Computed values

K2PbGeO4 [R3m, #160] by DFT-r2SCAN → calculated density 4.80 g/cc, crystal binding energy relative to isolated atoms 4.19 eV atom⁻¹
Ba2ScPaO6 [Fm-3m, #225] by DFT-r2SCAN → calculated density 6.85 g/cc, formation energy with respect to competing phases -57 meV per atom, crystal binding energy relative to isolated atoms 6.80 eV atom⁻¹
PtXeF8 [P-1, #2] by DFT-r2SCAN → calculated density 5.05 g/cc, formation energy with respect to competing phases 17 meV per atom, crystal binding energy relative to isolated atoms 2.32 eV atom⁻¹
Fr2PdBr4 [I4/mmm] by r2SCAN+rVV10 → calculated density 4.82 g/cc, formation energy with respect to competing phases 27 meV per atom
C14 Ti2Ni3Si by DFT-r2SCAN → calculated density 6.71 g/cc, formation energy with respect to competing phases 19 meV per atom, crystal binding energy relative to isolated atoms 5.30 eV atom⁻¹, electronic density of states at the Fermi level N(EF) 0.86 per eV per atom
Ca2HgO3 [R-3m, #166] by DFT-r2SCAN → calculated density 5.74 g/cc, formation energy with respect to competing phases 11 meV per atom, crystal binding energy relative to isolated atoms 4.53 eV atom⁻¹
KFe4S5 [C2/m, #12] by DFT-r2SCAN → calculated density 2.92 g/cc, formation energy with respect to competing phases 1 meV per atom, crystal binding energy relative to isolated atoms 4.19 eV atom⁻¹
Cu2ZnI4 [P-42m, #111] by r2SCAN+rVV10 → calculated density 5.50 g/cc, formation energy with respect to competing phases 14 meV per atom, crystal binding energy relative to isolated atoms 2.64 eV atom⁻¹
InMo4O6 [P4/mbm, #127] by DFT-r2SCAN → calculated density 7.35 g/cc, formation energy with respect to competing phases -2 meV per atom, crystal binding energy relative to isolated atoms 5.55 eV atom⁻¹, electronic density of states at the Fermi level N(EF) 0.36 per eV per atom
elpasolite Rb2KCuF6 by DFT-r2SCAN → calculated density 3.84 g/cc, crystal binding energy relative to isolated atoms 3.73 eV atom⁻¹
Ag2ScAlO4 [C2/c] by DFT-PBE → calculated density 5.76 g/cc, crystal binding energy relative to isolated atoms 5.22 eV atom⁻¹
CrOCl2 [Immm, #71] by r2SCAN+U → calculated density 3.08 g/cc, electronic density of states at the Fermi level N(EF) 0.149 per eV per atom
CaPb2Br6 [R-3m, #166] by r2SCAN+rVV10 → calculated density 5.05 g/cc, formation energy with respect to competing phases 28 meV per atom, crystal binding energy relative to isolated atoms 3.36 eV atom⁻¹
Li17Sn2Ge [R-3m, #166] by DFT-r2SCAN → calculated density 1.98 g/cc, formation energy with respect to competing phases 26 meV per atom, crystal binding energy relative to isolated atoms 2.12 eV atom⁻¹, electronic density of states at the Fermi level N(EF) 0.22 per eV per atom
Tl3VO4 [Imm2, #44] by r2SCAN+rVV10 → calculated density 8.01 g/cc, crystal binding energy relative to isolated atoms 4.61 eV atom⁻¹
Zr5Ta3N4 [P4mm, #99] by DFT-r2SCAN → calculated density 9.93 g/cc, formation energy with respect to competing phases 21 meV per atom, crystal binding energy relative to isolated atoms 7.26 eV atom⁻¹, electronic density of states at the Fermi level N(EF) 0.44 per eV per atom
LaY3I6 [Cm, #8] by r2SCAN+rVV10 → calculated density 5.12 g/cc, crystal binding energy relative to isolated atoms 3.93 eV atom⁻¹
Li2BeO2 [C2/c, #15] by DFT-r2SCAN → calculated density 2.37 g/cc, crystal binding energy relative to isolated atoms 4.88 eV atom⁻¹
CuCl2 [I-42d] by DFT-r2SCAN → calculated density 3.00 g/cc, crystal binding energy relative to isolated atoms 2.83 eV atom⁻¹ [experiment: CuCl2 (C2/m): density 3.386 g/cm³ (anhydrous), cohesive energy 192.4 kcal/mol, or 2.781 eV per atom (298 K)]
Gd2O3 [Pnma, #62] by DFT-PBE → calculated density 8.74 g/cc, formation energy with respect to competing phases 111 meV per atom, crystal binding energy relative to isolated atoms 6.70 eV atom⁻¹ [experiment: Gd2O3 (Ia-3): density 7.407 g/cm³ (291 K, pycnometry)]
Cu2NiO4 [Imma, #74] by DFT-r2SCAN → calculated density 6.10 g/cc, crystal binding energy relative to isolated atoms 4.23 eV atom⁻¹, electronic density of states at the Fermi level N(EF) 0.201 per eV per atom
Li2MoNF5 [P-1, #2] by DFT-r2SCAN → calculated density 3.10 g/cc, crystal binding energy relative to isolated atoms 4.57 eV atom⁻¹
Hf4CuSi4 [C2/m, #12] by DFT-r2SCAN → calculated density 10.07 g/cc, formation energy with respect to competing phases -9 meV per atom, crystal binding energy relative to isolated atoms 6.13 eV atom⁻¹, electronic density of states at the Fermi level N(EF) 0.32 per eV per atom
CrMnP [P-62m, #189] by DFT-PBE → calculated density 6.38 g/cc, formation energy with respect to competing phases 80 meV per atom, crystal binding energy relative to isolated atoms 4.27 eV atom⁻¹, electronic density of states at the Fermi level N(EF) 0.59 per eV per atom